monoclinic hafnium oxide (P2_1/c), H interstitial defect paired with a H interstitial defect, total magnetization (μB): 1 for q = -1, 0 for q = -2, metastable minimum for q = -1 by HISS (remark: one charge is never the lowest (negative U); it has rearranged away from the named sites; the pair isn't bound at some charges; such values missed their lab check) → emission width at 0 K (electron capture at charge -1) 0.61 eV